First-principles data

Crystal & Symmetry & Theory & Remark & E$_{f}$ [eV per atom] \\
\hline
PbSn2S2Se & Cmc21 & LAK & doubtful: it includes the strain energy of another functional's geometry & -0.53 \\